Computed values

Tl2LiInCl6 [P-3m1], +2% uniaxial strain along [0001] by PBE -> unit cell dimension a 7.225 Å, lattice constant c 6.499 Å, density ρ 4.200 g/cm³, mean nearest-neighbour distance 2.709 Å, minimum first-shell distance around In 2.543 Å, longest In bond length in the first coordination shell 2.543 Å
Na3Fe2ZnF9 [P4/mmm] by PBE+U -> magnetic moment per atom 0.00 μ_B/atom
AuAgSn8 [C222], (001)-plane biaxial strain: +1.5% by PBEsol -> unit cell dimension a 6.603 Å, lattice parameter b 11.86 Å, lattice constant c 6.435 Å, density ρ 8.266 g/cm³, mean nearest-neighbour distance 2.865 Å, minimum first-shell distance around Ag 2.869 Å
hafnia [Pca2_1], [100] axis strained uniaxially by +2% by rSCAN -> orientationally averaged effective hole mass (harmonic average) 2.202 m0
CoNi3Si8 [P4/mmm], (001)-plane biaxial strain: +1% by PBE -> atomic volume 13.3 Å³/atom
YIn2N3 [P-3m1] by PET-OMat-S (machine-learned potential) -> incompressibility 160 GPa
barium antimonate [P-31m], (0001)-plane biaxial strain: +1.6% by PBE+D3(BJ) -> calculated E_g 2.69 eV
GaAlO3 [Cm], (001)-plane biaxial strain: -1% by mBJ -> orientationally averaged effective hole mass (harmonic average) 3.711 m0